Calculated properties

| Crystal | Symmetry | Functional | Elastic constant C44 [GPa] | Poisson's ratio (Hill average) | Longitudinal speed of sound in a polycrystal [km/s] | Transverse speed of sound in a polycrystal [km/s] | Elastic Debye temperature [K] |
|---|---|---|---|---|---|---|---|
| AuInTeSe | R3m | PET-OMAD-S (machine-learned potential) | 24.99 | 0.354 | 3.277 | 1.559 | 181.7 |
| IrCo2PdSi8 | P4/mmm | MACE-MPA-0 (machine-learned potential) | 56.88 | 0.392 | 5.837 | 2.462 | 341.5 |